Cu1 Ni2 W1 (P4/mmm, no. 123)
functional: SevenNet-l3i5 (machine-learned potential)
formation energy from the elements: -0.04 eV atom⁻¹

Ir7NiSn2Ge2 (Cm)
functional: DFT (LDA)
remark: doubtful: it includes the strain energy of another functional's geometry
formation energy from the elements: 0.00 eV atom⁻¹